First-principles data

Y₅Au₂Bi (space group I4/mcm), neutral Bi vacancy (V_Bi), μ_Bi at the Bi-rich limit
functional: r2SCAN+rVV10
E_f: 3.71 eV

Ti7MoN8 (space group P-43m), neutral N vacancy, N-rich
functional: r2SCAN meta-GGA
E_f: 0.85 eV